Cu2LaO6Sr in Fm-3m by r2SCAN, from the Fermi surface → mean plasma frequency 4.60 eV